PBEsol predicts that the (11-20) CaCl6CsSb surface (space group P312, No. 149) (14.0 Å film) has an ionization energy of 6.7 eV.
PBEsol predicts that GeRuSi (space group P4/nmm, No. 129) has an elastic modulus C33 of 362.8 GPa, an elastic modulus C44 of 60.97 GPa, a Poisson's ratio νH in the Hill approximation of 0.283, a longitudinal wave velocity of the polycrystalline aggregate of 6.106 km/s, a vt (polycrystal) of 3.360 km/s and a θD^el of 452.0 K.
HSE06 gives K2Pt (space group Fm-3m, No. 225) an E_f of 0.0 eV per atom.
r2SCAN predicts that the (001) CuNi surface (space group I41/amd, No. 141) (5.2 Å film) has a specific surface energy of 2.1 J m⁻².
HSE06 gives the neutral Y vacancy (V_{Y}) in La2LuO6Y (space group P21/c, No. 14) (40-atom cell, from the pure elements) (remark: doubtful: it includes the strain energy of another functional's geometry) a defect formation enthalpy ΔHf of 15.0 eV.
r2SCAN gives a neutral vanadium-on-Ga antisite (site 1 of 2) in Ga3SnV12 (space group Pmmm, No. 47) (32-atom cell) a mean density of states in a window of roughly ±0.4 eV centred on EF of 1.218 states/eV per atom.
PBEsol gives F substituting for H (1-fold site) in Ca4Rh3H12 (space group Im-3m) (1 in 24) a substitution energy E_sub of -3.3 eV.
HSE06 predicts that the (0001) MgNiO3 surface (space group R-3, No. 148) (13.5 Å film) has an ionization energy of 8.1 eV.
OFR2 gives Pt substituting for Fe (next to 3 Fe and 5 Si) in Fe11Si5 (space group Pm-3m) (1 in 22) a mean density of states in a window of roughly ±0.4 eV centred on EF of 0.762 states/eV per atom, a spin polarisation of the electronic states near the Fermi level of 19.89 %, a total magnetic moment per cell of 28.59 μ_B and a maximum local spin moment of 2.721 μ_B.
HSE06 gives Bi substituting for Ge in thortveitite-type In2Ge2O7 (space group C2/m) (1 in 6) a calculated maximum gap around the Fermi energy of 1.380 eV, a calculated HOMO-LUMO energy gap ΔEHL of 1.157 eV, a total magnetic moment per cell of 1 μ_B and a maximum local spin moment of 0.257 μ_B. Experimentally, undoped In2Ge2O7 (C2/m) has a band gap of 4.43 eV.
SevenNet-l3i5 (machine-learned potential) predicts that Cd substituting for Pd (6-fold site) in BaPd5 (space group P6/mmm) (1 in 30) has a substitution energy E_sub of -0.7 eV.
mBEEF predicts that Fe2NbP2Zr (space group Pmn21, No. 31) has a mean density of states in a window of roughly ±0.4 eV centred on EF of 0.573 states/eV per atom and a formation energy referenced to the Pnma phases of ZrFeP and NbFeP of 8.423 meV per atom.
r²SCAN+rVV10 gives Ga replacing Zn (Ga_{Zn}) in Ca3MnO6Zn (space group R-3c, No. 167) (1 in 4) (remark: not the ground state; doubtful: the run may have ended in a false, metastable or unconverged electronic or spin state) a total magnetic moment per cell of 11 μ_B and a maximum local spin moment of 2.446 μ_B.
HSE06 predicts that Ga replacing Si (Ga_{Si}) (3-fold site) in Si5Yb3 (space group P31m, No. 157) (1 in 15) (remark: doubtful: it includes the strain energy of another functional's geometry) has a substitution energy E_sub of 0.2 eV.
r²SCAN+D3(BJ) predicts that a neutral S-on-Se antisite (S_{Se}) in NbS2Se2Sn (space group P-3m1, No. 164) (24-atom cell, from the pure elements) has a defect formation enthalpy ΔHf of -0.4 eV.
r2SCAN gives CoFeNi3Pt3 (space group C2/m, No. 12) a bulk elastic modulus of 223 GPa.
SCAN gives Te replacing I (Te_{I}) in AcIO2Sr (space group I4mm, No. 107) (1 in 5) a calculated maximum gap around the Fermi energy of 3.201 eV and a calculated HOMO-LUMO energy gap ΔEHL of 0.209 eV.
PBEsol gives Ti replacing Nb (Ti_{Nb}) (site 2 of 2) in NbRh (space group Pmma, No. 51) (1 in 12) (remark: doubtful) a substitution energy E_sub of -0.4 eV.
optB86b-vdW predicts that the (110) surface of Sc3Pd2Cu (space group P4/mmm) (9.2 Å film) (remark: doubtful: it includes the strain energy of another functional's geometry) has a specific surface energy of 1.4 J m⁻².
PBE0 gives H4NiSr2 (space group I4/mmm, No. 139) a calculated band gap of 1.4 eV.
PBEsol predicts that GaLaNi2 (space group P63/mmc, No. 194) has an elastic modulus C33 of 128.3 GPa, an elastic modulus C44 of 24.98 GPa, a Poisson's ratio νH in the Hill approximation of 0.319, a longitudinal wave velocity of the polycrystalline aggregate of 4.330 km/s, a vt (polycrystal) of 2.231 km/s and a θD^el of 285.4 K.
r2SCAN predicts that the neutral Mo vacancy (V_{Mo}) in MoTaTiW (space group F-43m, No. 216) (32-atom cell) has a mean density of states in a window of roughly ±0.4 eV centred on EF of 1.170 states/eV per atom.
HSE06 gives Hf5N4O6Zr (space group Cm, No. 8) an E_f of -2.8 eV per atom.
PBEsol gives a (010) film of MgCdS2 (about 13 Å thick, with Sn for the outermost Mg) a mean NN distance of 2.588 Å, a z_max − z_min of the atomic positions of 11.06 Å and a distance from a substituted site to the nearest host atom in the film of 2.715 Å.
HSE06 predicts that the (110) NiTa8 surface (space group I4/mmm, No. 139) (20.2 Å film) has a mean density of states in a window of roughly ±0.2 eV centred on EF of 0.774 states/eV per atom.
PBEsol gives Rb2AgCoCl6 (space group P-3m1) a bulk elastic modulus of 12 GPa.
rSCAN gives the neutral Rb vacancy (V_{Rb}) in As2Cd2KRb (space group P-3m1, No. 164) (24-atom cell, from the pure elements) (remark: doubtful: it includes the strain energy of another functional's geometry) a defect formation enthalpy ΔHf of 2.2 eV.
PBEsol gives Cu2Hf2In2SSe5 (space group Pm, No. 6) a formation energy referenced to the P21/m phases of InCuHfSe3 and InCuHfS3 of 3.226 meV per atom.
HSE06 gives the neutral Ir vacancy (V_{Ir}) (site 2 of 3) in Ge3Ir4La2Ti (space group P-4m2, No. 115) (30-atom cell, from the pure elements) (remark: doubtful: it includes the strain energy of another functional's geometry) a defect formation enthalpy ΔHf of 2.3 eV.
HISS predicts that AgMg6Pt5 (space group P2/m, No. 10) has a calculated band gap of 0.0 eV.
r2SCAN predicts that a neutral interstitial H atom (H_{i}) in Cd2STe4Zn3 (space group Cm, No. 8) (40-atom cell) has a largest displacement of a host atom of 1.113 Å.
HSE06 gives BiCsI6Sn (space group P-31c, No. 163) a calculated band gap of 2.9 eV.